| compound | space group | method | ωln including spin–orbit interaction [meV] | defect-free London length λL with spin-orbit effects included [nm] | clean-limit coherence length with SOC [nm] | spread of SC gap Δ(k) over the FS (w/ SOC) [%] | λ × mean-squared phonon energy with spin-orbit interaction [meV²] |
|---|---|---|---|---|---|---|---|
| B2 MgTl | Pm-3m, No. 221 | PBEsol | 5.7 | 32 | 480 | 26 | 67 |
| LiIrGa2 | Fm-3m, No. 225 | PBEsol | 9.5 | 38 | 158 | 35 | 168 |